Compound  System  Functional  Remark  Relative energy of substitutional C, referenced to the most stable C state there [eV]  Interstitial C energy relative to the most stable C site there [eV]
C migration along the Ti-terminated Cu(111)/TiN(111) coincidence interface  4:3 heterointerface supercell, azimuthal angle 30°, misfit strain of -2.4% and -2.4% accommodated in TiN  DFT-PBEsol  the same calculation in r2SCAN missed its lab check; an idealized interface  1.14  0.00